Y1.25In0.75O3 in Ia-3, cubic, random alloy | DFT (r2SCAN) | mean atomic volume: 14.3 A^3/atom
RbLiPbSe2 in C2/m, monoclinic | r²SCAN+rVV10 | mean atomic volume: 31.4 A^3/atom
YBiIr2O7 in Fd-3m, cubic, random alloy | DFT (r2SCAN) | mean atomic volume: 12.2 A^3/atom
YAg3P2S8 in C2/c, monoclinic | DFT (r2SCAN) | mean atomic volume: 22.3 A^3/atom